RPBE-D3//r²SCAN+rVV10 run on HBr on the (0001) face of low-quartz SiO2 bearing 9.7 geminal silanol groups per nm², coverage 0.70 per nm², intact (remark: the same calculation in r2SCAN+rVV10 missed its lab check) finished: adsorption energy (negative if bound) = -0.23 eV
HSE06-D3//r²SCAN+rVV10 run on acetylacetone (enol) adsorbed on Si(100)-(2×1), with one Cl on each dimer atom, coverage 0.85 per nm², intact (remark: not checked against measurements) finished: adsorption energy (negative if bound) = -0.41 eV